Computed values

Within DD-RSH-CAM, a Pd_{i} center in cubic indium(III) oxide (remark: a lower state may be missing; less sure for a partly filled d or f shell; a charge may not be stable; the host's gap may be too wide; this method missed its lab check) is found to have a transition level above valence band (+4/+3) of 1.19 eV, a transition level below conduction band (+4/+3) of 2.48 eV, a transition level above valence band (+3/+2) of 1.33 eV and a transition level below conduction band (+3/+2) of 2.34 eV.